DFT results

At the DFT (LDA) level, Zr3Au6Fe2Co [C2/m, #12] (same cell size and shape as Zr3Ir6Fe2Co) shows a density of states N(E) averaged over approximately EF ± 0.4 eV of 0.562 states/eV per atom.

According to MACE-MPA-0+D3(BJ) (machine-learned potential), CaAl2ZrO6 [R3, #146] has an E_form of -3.32 eV/atom.

According to DFT-HSE06, SnCSi6 [Pmm2] has a calculated Vickers hardness (empirical relation) of 9.930 GPa, an isotropic aggregate VP of 7.404 km s⁻¹, a transverse elastic wave velocity in the polycrystal of 4.416 km s⁻¹ and a ΘD (elastic) of 551.0 K.

According to DFT (LDA), HfScAu8Zn2 [P-1, #2] (remark: doubtful: it includes the strain energy of another functional's geometry) has an E_form of -0.44 eV/atom.

At the DFT-r2SCAN level, Sr2Mg2SiGe [Pmc21, #26] shows an E_form of -0.55 eV/atom.

At the N12 level, Zr2Cu3Si [R-3m, #166] (remark: doubtful) shows an E_form of -0.37 eV/atom.

At the HSE06+D3 level, GaBr2I [P-1, #2] (at 2 GPa) shows a computed lowest direct band-gap energy E_dir of 3.784 eV.

According to HSE03, LiSrAs [P63/mmc, #194] has a computed lowest direct band-gap energy E_dir of 1.768 eV.

According to MN15-L, Cd2HgSeTe2 [Cm] has a hole eff. mass (directional harmonic avg.) of 0.123 mₑ.

At the rVV10 level, In2Ga2As2PSb [Cmm2, #35] (remark: doubtful: it includes the strain energy of another functional's geometry) shows an E_form of -0.17 eV/atom.

At the AM05 level, LiIr [P-6m2, #187] shows an E_form of -0.14 eV/atom.

At the DSH level, Rb2CaCd2O4 [C2/m, #12] shows a computed electronic band gap of 3.86 eV.